We ran r2SCAN+rVV10 on a S dopant on a Te site (S_Te) in a sheet of ScTeI (1 in every 12 substituted) (remark: doubtful) and found that its ionization energy is 5.57 eV.
We ran HSE06 on a (110) film of Tl5BiTe4 (about 9 Å thick (on the ordered crystal's own axes), with In for the outermost Tl) and found that its ionization energy is 4.63 eV.
We ran PBEsol on a Pt dopant on a Rh site (Pt_Rh) in a sheet of RhAlCl6 (1 in every 4 substituted) and found that its ionization energy is 5.83 eV.
We ran r2SCAN+SOC on the (11-20) surface of Sr2AsCl (R-3m) (8.9 Å film) and found that its ionization energy is 3.62 eV.
When the (001) surface of NdTeCl (P4/nmm) (8.0 Å film) is calculated with PBEsol+SOC, the ionization energy is 5.48 eV.
When the orthorhombic gallium tantalate(100) surface (Pna21, No. 33) (d_slab = 8.4 Å) is calculated with HSE12, the ionization energy is 8.59 eV.
When a sheet of Mg2MnI6 (P-31m) (2 layers) is calculated with r2SCAN+rVV10, the ionization energy is 6.21 eV.
When a sheet of CdCl2-type CdBr2 (R-3m) (5 layers) is calculated with HSE06@PBE, the ionization energy is 7.96 eV.
When the double perovskite MgLa2PtO6(010) surface (d_slab = 5.6 Å) is calculated with r²SCAN, the ionization energy is 5.34 eV.
When the orthorhombic Ag2GeSbS4(110) surface (Pmn21, No. 31) (d_slab = 10.3 Å) is calculated with HISS, the ionization energy is 5.66 eV.
When the monoclinic Si2CGe(100) surface (C2, No. 5) (d_slab = 6.9 Å) is calculated with HSE06, the ionization energy is 5.25 eV.
We ran LDA on the monoclinic Ga3NPSb(010) surface (Cm, No. 8) (d_slab = 5.6 Å) and found that its ionization energy is 5.23 eV.
We ran optPBE-vdW on the tetragonal Ag2AlBO4(100) surface (I-4, No. 82) (d_slab = 7.2 Å) and found that its ionization energy is 5.76 eV.
We ran MS0 on the tetragonal AuO(110) surface (I41/a, No. 88) (d_slab = 7.2 Å) and found that its ionization energy is 6.11 eV.
When the rhombohedral bismuth selenide(0001) surface (R-3c, No. 167) (d_slab = 9.7 Å) is calculated with HSEsol, the ionization energy is 5.18 eV.
When the tetragonal Be2Zn3SSe4(100) surface (I-4m2, No. 119) (d_slab = 5.7 Å) is calculated with r²SCAN, the ionization energy is 5.80 eV.